Formula & Space group & System & Method & Remark & Formation energy [eV] \\
\hline
Sr5Al5Sn & P-6m2 & neutral B interstitial, 44-atom cell, from the pure elements & SCAN+rVV10 & doubtful: it includes the strain energy of another functional's geometry & 1.72 \\
TiGeO$_4$ & Cm, monoclinic & V$_\text{O}^{×}$ (site 1 of 8), 36-atom cell, from the pure elements & MACE-MPA-0 (machine-learned potential) & - & 3.84 \\
ScIr$_6$Si$_4$ & P$\bar{6}$m2, hexagonal & V$_\text{Ir}^{×}$ (4-fold site), 33-atom cell, from the pure elements & HSE06 hybrid DFT & doubtful: it includes the strain energy of another functional's geometry & 1.97 \\
TiWB$_2$ & Pmc2$_1$, orthorhombic & Ti$_\text{W}^{×}$, 32-atom cell, from the pure elements & mBEEF & doubtful: it includes the strain energy of another functional's geometry & -0.78 \\
NiCo2Te4 & I41/amd & neutral Ni vacancy, 28-atom cell, from the pure elements & r2SCAN meta-GGA & - & 0.42 \\
MgAl4O7 & C2/c & neutral Al vacancy (site 1 of 2), 48-atom cell, from the pure elements & SevenNet-0+D3(BJ) (machine-learned potential) & - & 11.63 \\
In$_2$PAs & Cm, monoclinic & V$_\text{In}^{×}$ (site 2 of 8), 32-atom cell, from the pure elements & r²SCAN+SOC & doubtful: it includes the strain energy of another functional's geometry & 4.58 \\
BaCoSi & P4/nmm & neutral Ba vacancy, 24-atom cell, from the pure elements & MACE-MPA-0 (machine-learned potential) & - & 1.71 \\